DFT results

ZnFe3Ti2 (P63/mmc) | DFT (r2SCAN) | enthalpy of formation -0.2 eV/atom
Zn2Cu4TiSc (P4/mmm) | DFT (r2SCAN) | enthalpy of formation -0.2 eV/atom
Ba3Pt2Ga4 (C2/m) | DFT (r2SCAN) | enthalpy of formation -0.7 eV/atom
HoVB4 (Pbam) | DFT (r2SCAN) | enthalpy of formation -0.8 eV/atom